DFT results

DD-PBE0 on HSE06 geometries run on 4H-silicon carbide (space group P63mc), complex of antisite carbon on the silicon sublattice and antisite silicon on the carbon sublattice, 4H polytype, charge +1, spin 1/2, on the hexagonal site of C and the quasi-cubic site of Si, about Cs symmetry, nucleus: Si with 3 C at 1.86 to 1.87 Å and 1 Si at 2.21 Å, 2.21 Å from the atom with the most spin (remark: the isotropic part lacks core polarization) finished: ²⁹Si isotropic hyperfine coupling constant = 9.30 MHz, axial component b of the ²⁹Si hyperfine tensor (A∥ = a + 2b) = 0.49 MHz
r²SCAN run on N dangling bond (two Si back-bonds) carrying added H in the interface region of Si3N4 on polar Al0.25Ga0.75N, 5.4 Å into amorphous Si3N4 from interface 1 (metal-polar Al0.25Ga0.75N(0001)/Si3N4) (remark: one site in one model; a lower structure may be missing; not checked against measurements) finished: passivation reaction energy relative to H2 molecules, with the Fermi level at Al0.25Ga0.75N midgap (negative if exothermic) = -2.30 eV
r2SCAN-D4/SMD//B3LYP-D4 run on the aqueous cleavage of the Si-N bond of SiF3-N(CH3)2 (a cluster model of SiCN) by H3PO4, 3 further explicit waters, etchant at 1 mol/L, associative path (remark: this method missed its lab check; the change with temperature is unreliable; another path, with a much lower barrier, may be taken instead; rough, as its top isn't a saddle; ωB97M-V's Si-N barriers are far below those from measured etch rates) finished: log10 of the Eyring rate constant per bond (s⁻¹) at 80 °C and 1 M etchant = 3.3, log10 of the Eyring rate constant per bond (s⁻¹) at 160 °C and 1 M etchant = 5.4
HSE run on oxygen interstitial defect in a-In-Zn-O, In/Zn = 5/1 (remark: a learned potential made the glass; not checked against measurements, and a related check on crystals missed) finished: standard deviation over sites of the Fermi level at which charge states 0 and -2 have equal formation energy = 0.14 eV
r²SCAN run on non-crystalline In-Ga oxide of metal composition In:Ga = 1:5, O atom (bonded to 2 In and 2 Ga; 3.34 Å from the defect) at an O vacancy holding one H (charge +1; as H on metal; the missing O was bonded to 3 Ga; nearest metals Ga at 1.7 Å, Ga at 2.1 Å, Ga at 2.2 Å, Ga at 3.4 Å and Ga at 3.6 Å) (remark: not checked against measurements; a learned potential made the glass; the structure isn't a minimum in HSE06; without the cell's charged background, about 0.2 eV higher per unit of positive charge; with the core hole its sign may differ) finished: O 1s XPS binding energy shift (initial-state approximation) referenced to the mean of all O sites in the defect-free film = -0.15 eV, O 1s binding energy shift in the initial-state approximation, relative to the same atom without the defect = 0.05 eV
rev-vdW-DF2 run on HfS2 (space group P-3m1), 1T polytype, in tension along [2-1-10], other stresses relaxed (remark: not checked against measurements; in r2SCAN+rVV10 an instability sets in before the peak) finished: nominal tensile strain at the stress maximum = 23.8 %
LDA run on polar orthorhombic (Pca21) Hf0.25Zr0.75O2 with Si on 3.12% of the cation sites, stress-free, one quasi-random Zr24Hf7SiO64 cell, uniform polarization reversal with oxygen crossing the cation planes, through Pbcm (remark: the same calculation in r2SCAN+rVV10 missed its lab check; real films switch at far lower fields) finished: E_c (intrinsic, max. path slope, forward) = 18.1 MV/cm, ideal coercive field from the steepest point of the switching energy profile, backward = 18.3 MV/cm
HSE06 on r2SCAN geometries run on a-InGaZnO (In:Ga:Zn = 4:2:3), In atom (neighbours O at 2.03, 2.13, 2.15, 2.20 and 2.21 Å; nearest metal Ga at 2.96 Å; 4.95 Å from the defect) at an O vacancy holding one H (charge 0; as H on metal; the missing O was bonded to 1 In, 1 Ga and 1 Zn; nearest metals Ga at 2.1 Å, Zn at 2.2 Å, In at 2.5 Å, Zn at 3.0 Å and Zn at 3.5 Å) (remark: not checked against measurements; a learned potential made the glass; it may ionize in a larger cell; this method's Ga and In couplings were 30 to 70% too small in two measured radicals; the isotropic part lacks core polarization; this form is never the stable one in HSE06) finished: isotropic ¹¹⁵In HFCC = 197 MHz, weakest principal hyperfine coupling to the indium-115 nucleus = 186 MHz, principal value of A(¹¹⁵In) with the second-largest magnitude = 187 MHz, A_max(¹¹⁵In) (hyperfine principal value of largest magnitude) = 219 MHz